First-principles data

[HSE] CsRbC2N2 (Pc), 2 + 2 superlattice: median photon energy hν for optical transitions = 12.34 eV
[r²SCAN] rhombohedral Cu2ScAlO4 (R-3m), 1/1 superlattice: median photon energy hν for optical transitions = 5.785 eV
[GGA-PBEsol] orthorhombic ordered Sn0.5Ge0.5O2 (Cmmm): median photon energy hν for optical transitions = 8.784 eV
[WC] YS2 (Immm): median photon energy hν for optical transitions = 5.220 eV
[GW (G0W0 from HSE06)] ScN (P42/mnm): median photon energy hν for optical transitions = 7.502 eV
[GGA-PBEsol] orthorhombic RbO (Cmce): median photon energy hν for optical transitions = 9.342 eV
[GGA-PBEsol] orthorhombic MgSnO3 (Cmcm): median photon energy hν for optical transitions = 8.511 eV
[r²SCAN] BaCaMg4Sb4 (Cmmm), 1 + 1 superlattice: median photon energy hν for optical transitions = 3.334 eV
[EV93] KNbO3 (P4mm): median photon energy hν for optical transitions = 5.602 eV
[DSH] tetragonal Ga2VPO8 (P-4), 2/2 superlattice: median photon energy hν for optical transitions = 14.08 eV
[HSE] rhombohedral RbCN (R3m): median photon energy hν for optical transitions = 12.19 eV
[PBE0] tetragonal Al2Te3 (I41md): median photon energy hν for optical transitions = 6.187 eV
[HSE06+BSE] tetragonal ordered Sr0.5Ca0.5TiO3 (P4/mmm), 1/1 superlattice: median photon energy hν for optical transitions = 6.004 eV
[r²SCAN] MgTe (Fm-3m): median photon energy hν for optical transitions = 4.892 eV
[HSE] triclinic Cd3Hg3S4Se2 (P1), 2/2 superlattice: median photon energy hν for optical transitions = 5.044 eV
[HSE] monoclinic ordered La2Se1.5S1.5 (Pm), 1/1 superlattice: median photon energy hν for optical transitions = 5.632 eV
[mBJ] monoclinic ordered Mg0.75Zn0.25Se0.5S0.5 (Pm), 2/2 superlattice: median photon energy hν for optical transitions = 7.657 eV
[HSE] tetragonal MgZnC (P4/nmm), 3/3 superlattice: median photon energy hν for optical transitions = 5.415 eV
[HSE] tetragonal YZnAsO (P4/nmm): median photon energy hν for optical transitions = 4.745 eV
[WC] tetragonal LaYAl2O6 (P4/mmm), 1/1 superlattice: median photon energy hν for optical transitions = 8.543 eV
[r2SCAN+rVV10] tetragonal ordered K0.5Na0.5NbO3 (P4mm), 2/2 superlattice: median photon energy hν for optical transitions = 6.064 eV
[r2SCAN+rVV10] ZrCuSiAs-type LaZnAsO: median photon energy hν for optical transitions = 4.348 eV
[r2SCAN+rVV10] tetragonal NaNbO3 (P4mm): median photon energy hν for optical transitions = 6.098 eV
[CAM-B3LYP] rhombohedral ordered Zn0.5Cd0.5Se0.25Te0.75 (R3m), 2/2 superlattice (remark: doubtful: differences from other cells or methods may come from unequal k-meshes, smearings or other settings): median photon energy hν for optical transitions = 8.367 eV
[GW (G0W0 from HSE06)] orthorhombic PbSeS (P21212), 2/2 superlattice: median photon energy hν for optical transitions = 4.369 eV
[evGW0@r2SCAN] tetragonal GeSeS (P-4m2), 2/2 superlattice: median photon energy hν for optical transitions = 6.886 eV
[EV93] trigonal Mg2ZnAs2 (P3m1): median photon energy hν for optical transitions = 3.667 eV
[GW (G0W0 from HSE06)] ScInN2 (P-421m), 2 + 2 superlattice: median photon energy hν for optical transitions = 7.030 eV
[r2SCAN+D3(BJ)] ZnCN2 (R-3m): median photon energy hν for optical transitions = 7.354 eV
[mBJ] cubic Mg2C (Fm-3m): median photon energy hν for optical transitions = 5.150 eV
[DD-r2SCANH] Sr2MgZnP2F2 (P-4m2), 1 + 1 superlattice: median photon energy hν for optical transitions = 5.841 eV
[B3LYP] CuBSeS (I212121), 1 + 1 superlattice: median photon energy hν for optical transitions = 7.051 eV